Computed values

## SnGeS2Se2 (space group Pm), +2.4% uniaxial strain along [001], other dimensions held
PBE+D3(BJ) results
average nearest-neighbor distance: 2.544 Å
d_min(Se–first shell): 2.570 Å
largest Se–ligand distance in the first coordination shell: 2.707 Å

## nitratine (NaNO₃) (space group R-3c, rhombohedral), +1.5% shear strain between [0001] and [11-20]
PET-OMAD-S+D3(BJ) (machine-learned potential) results
E_strain: 0.145 meV atom⁻¹
shear stress: 0.266 GPa

## ZnCdO2 (space group P4/mmm), +2.4% biaxial strain in the (100) plane
DFT (r2SCAN) results
remark: without LO-TO splitting
highest-frequency Γ mode without LO–TO splitting: 441 cm-1

## B2 AuZn (space group Pm-3m, cubic)
DFT-PBE results
DOS near E_F (about ±0.2 eV): 0.241 states/eV per atom

## TiMoGe2 (space group P-6m2), +1.6% biaxial strain in the (0001) plane
DFT (r2SCAN) results
a: 3.090 Å
length of lattice vector c: 7.799 Å
crystal density: 7.443 g/cm³
average nearest-neighbor distance: 2.623 Å
d_min(Ge–first shell): 2.603 Å
largest Ge–ligand distance in the first coordination shell: 3.090 Å

## LaYAl2O6 (space group I-42m)
DFT-PBE results
remark: doubtful: it includes the strain energy of another functional's geometry
ΔE_f: -3.23 eV per atom

## Sr₂TiVO₆ (space group P4/mmm, tetragonal), +1.6% biaxial strain in the (100) plane, other dimensions held
DFT-PBE results
average nearest-neighbor distance: 2.122 Å
d_min(Sr–first shell): 2.766 Å
largest Sr–ligand distance in the first coordination shell: 2.810 Å

## CdBeSeTe (space group P3m1)
HSE06@PBE results
calculated band gap: 1.01 eV

## Na₂O (space group Pnma, orthorhombic), +3% uniaxial strain along [100], other dimensions held
DFT (r2SCAN) results
E_strain: 3.565 meV atom⁻¹
longitudinal stress in uniaxial tension (+) or compression (−): 2.883 GPa

## TiAl (space group P4/nmm), -1.5% uniaxial strain along [100]
rSCAN results
mean atomic volume: 16.2 Å³/atom

## RuPdNi₂Ge₄ (space group Pm, monoclinic), +2.25% biaxial strain in the (100) plane, other dimensions held
DFT-PBE results
DOS near E_F (about ±0.2 eV): 0.421 states/eV per atom
E_strain: 12.09 meV atom⁻¹
average in-plane stress (tensile positive): 5.608 GPa

## Al₇As₄Sb₃ (space group R3m, rhombohedral)
optB88-vdW results
average electron effective mass: 0.09 m_e

## Hf₂Zr₂TiN₅ (space group R-3m, rhombohedral), +1% biaxial strain in the (0001) plane
DFT (r2SCAN) results
DOS near E_F (about ±0.2 eV): 0.363 states/eV per atom

## CrFeB4 (space group P-6m2), -1% uniaxial strain along [1-100]
PET-OMat-S (machine-learned potential) results
E_strain: 0.848 meV atom⁻¹
longitudinal stress in uniaxial tension (+) or compression (−): -3.529 GPa

## CsVBr3 (space group P63/mmc), +4.5% biaxial strain in the (10-10) plane
DFT-PBEsol results
remark: not the ground state
length of lattice vector c: 6.673 Å
crystal density: 4.290 g/cm³
average nearest-neighbor distance: 2.830 Å
d_min(Cs–first shell): 3.675 Å
largest Cs–ligand distance in the first coordination shell: 4.108 Å
strain perpendicular to the (10-10) plane: -2.285 %
experimental value: unstrained CsVBr3 (CsNiCl3 type, P63/mmc): a = 7.56, c = 6.32 Å

## ZnGeAs₂ (space group R3m, rhombohedral)
DFT (r2SCAN) results
remark: doubtful: it includes the strain energy of another functional's geometry
relative energy E_rel (reference: I-42d structure): 71.66 meV atom⁻¹